First-principles data

cubic Laves phase LaRu2 | r2SCAN meta-GGA | permittivity at 633 nm (ε1): -17 | permittivity at 633 nm (ε2): 30
Ca3Mg in No. 194 | r2SCAN meta-GGA | permittivity at 633 nm (ε1): -8.0 | permittivity at 633 nm (ε2): 3.9
V5Mo4Ru in P4/mmm | r2SCAN meta-GGA | permittivity at 633 nm (ε1): -1.5 | permittivity at 633 nm (ε2): 30
LaIrZn2 in No. 63 | r2SCAN meta-GGA | permittivity at 633 nm (ε1): -2.0 | permittivity at 633 nm (ε2): 19
AcMg2Au in Cmcm | r2SCAN meta-GGA | permittivity at 633 nm (ε1): -5.2 | permittivity at 633 nm (ε2): 26
Sc6Ge2BiTe3 in C2/m | r2SCAN meta-GGA | permittivity at 633 nm (ε1): 5.4 | permittivity at 633 nm (ε2): 14
Sc4IrPd2Ag in R-3m | r2SCAN meta-GGA | permittivity at 633 nm (ε1): -3.5 | permittivity at 633 nm (ε2): 9.7
Zr4IrPt in No. 124 | r2SCAN meta-GGA | permittivity at 633 nm (ε1): -5.3 | permittivity at 633 nm (ε2): 22
Pt2PdAl in No. 127 | r2SCAN meta-GGA | permittivity at 633 nm (ε1): 0.27 | permittivity at 633 nm (ε2): 24
MgRuPtGa in No. 216 | r2SCAN meta-GGA | permittivity at 633 nm (ε1): 0.09 | permittivity at 633 nm (ε2): 17
Ti6Al2O in No. 164 | r2SCAN meta-GGA | permittivity at 633 nm (ε1): 0.90 | permittivity at 633 nm (ε2): 23
Sr2Pd15Au2 in No. 166 | r2SCAN meta-GGA | permittivity at 633 nm (ε1): -7.6 | permittivity at 633 nm (ε2): 16